{"formula": "a 5-atom Mg cluster on hydroxylated monoclinic HfO2(-111), with 2.3 terminal OH and 2.3 bridging OH per nm²", "case": "lowest flat-lying form", "xc": "r2SCAN+rVV10", "smallest Mg-Mg separation within the cluster [Å]": 2.88, "shortest adsorbate–O(surface) distance [Å]": 1.99, "total Hirshfeld spin moment of the cluster [Bohr magnetons]": 0.0, "E_adh (vs. isolated cluster at its as-adsorbed geometry, positive if bound) [eV]": 4.73}
{"formula": "Mg_2 cluster on 1L-MoSe2", "case": "lowest-energy 2D structure, lying flat", "xc": "r2SCAN+rVV10", "smallest Mg-Mg separation within the cluster [Å]": 3.09, "shortest adsorbate–Se(surface) distance [Å]": 2.82, "Q_Bader of the cluster [e]": 1.40, "total Hirshfeld spin moment of the cluster [Bohr magnetons]": 0.0, "E_adh (vs. isolated cluster at its as-adsorbed geometry, positive if bound) [eV]": 1.17}